[DFT (r2SCAN)] TaFe2Ru9Ga2Al4 (P-1), (2-10) surface: work function = 4.50 eV
[DFT (r2SCAN)] (0001)-oriented Mn3Co2Ni surface (P-3m1, trigonal): work function = 3.99 eV
[DFT (PBEsol)] (331)-oriented ScCu2Al surface (Fm-3m, cubic): work function = 3.64 eV
[DFT (r2SCAN)] (31-1)-oriented Ti4N3 surface (C2/m, monoclinic): work function = 3.06 eV
[DFT (r2SCAN)] (100)-oriented L10 CoNi surface: work function = 4.52 eV
[DFT (r2SCAN)] (10-11)-oriented Ni2Be2P surface (P-3m1, trigonal), no spin: work function = 4.74 eV
[DFT (r2SCAN)] (11-20)-oriented VMo2 surface (P-3m1, trigonal): work function = 4.59 eV
[DFT (r2SCAN)] (100)-oriented Nb3W surface (Pmma, orthorhombic): work function = 4.59 eV
[DFT (r2SCAN)] (010)-oriented VB4 surface (Pnnm, orthorhombic): work function = 5.39 eV
[r2SCAN+rVV10] (20-21)-oriented TiRuP surface (P-62m, hexagonal): work function = 4.31 eV
[DFT (r2SCAN)] (112)-oriented Co5Pt2 surface (C2/m, monoclinic): work function = 5.07 eV
[r2SCAN+rVV10] (111)-oriented La4O surface (Pm-3m, cubic): work function = 3.38 eV
[DFT (r2SCAN)] (510)-oriented Ni2RhIr2 surface (Cmcm, orthorhombic): work function = 5.10 eV
[DFT (r2SCAN)] (211)-oriented Au3Hg surface (Pm-3m, cubic): work function = 4.62 eV
[DFT (r2SCAN)] (001)-oriented KBaBiUO7 surface (Imma, orthorhombic): work function = 4.87 eV
[DFT (r2SCAN)] CaLuTaN3 (C2/m), (131) surface: work function = 1.78 eV